Simulation summary

## AsSiTe3 [R-3, No. 148]
r²SCAN+rVV10 results
magnetic moment per atom: 0.0 μ_B/atom

## magnesiochromite (magnesium chromite)
GGA-PBEsol results
magnetic moment per atom: 0.0 μ_B/atom

## MgO3Zn2 [Imm2, No. 44]
r²SCAN+rVV10 results
magnetic moment per atom: 0.0 μ_B/atom

## Ti3C2H [R3m, No. 160]
r²SCAN results
magnetic moment per atom: 0.0 μ_B/atom

## CdGa4Sb4Se [R3m]
r²SCAN+rVV10 results
magnetic moment per atom: 0.0 μ_B/atom

## Cr2Ga6Zr3 [Pmmn, No. 59]
r²SCAN results
magnetic moment per atom: 0.0 μ_B/atom

## I6KLi2Y [R3, No. 146]
r²SCAN+rVV10 results
magnetic moment per atom: 0.0 μ_B/atom

## K2NiF4-type potassium tetrafluorocobaltate(II) [I4/mmm, No. 139]
HSE results
magnetic moment per atom: 0.0 μ_B/atom

## Ag2BaRbTe4 [I4mm, No. 107]
r²SCAN+rVV10 results
magnetic moment per atom: 0.0 μ_B/atom

## CoSc2 [I4/mcm, No. 140]
GGA-PBEsol results
magnetic moment per atom: 0.0 μ_B/atom

## Ni2Sc2Si3 [Cmcm, No. 63]
r²SCAN results
magnetic moment per atom: 0.0 μ_B/atom

## CoNbO7Sr3 [Aea2, No. 41]
r²SCAN results
magnetic moment per atom: 0.0 μ_B/atom

## C4NiSc3 [Immm, No. 71]
r²SCAN results
magnetic moment per atom: 0.0 μ_B/atom

## BiAsTeSe2 [R3m]
HSE results
magnetic moment per atom: 0.0 μ_B/atom

## C6H2N2TeBr2 [P2_1/c, No. 14]
r²SCAN results
magnetic moment per atom: 0.0 μ_B/atom

## NbScSi [Pnma, No. 62]
r²SCAN results
remark: the magnetic order is undecided
magnetic moment per atom: 0.2 μ_B/atom